First-principles data

| Formula | Symmetry | Theory | Lowest optical phonon at the zone centre (negative if imaginary) [cm⁻¹] |
|---|---|---|---|
| ordered GaP0.8Sb0.2 | #160 | PET-MAD-S 1.6 (machine-learned potential) | 45.02 |